Gd3Co11B4 (P6/mmm): theory against experiment

### Net moment
| source | value | notes |
|---|---|---|
| DFT-r2SCAN | 0.595 μB/atom | calculated |
| experiment | 0.633 μB | saturation moment per atom |
| experiment | 0.605 μB | saturation moment per atom |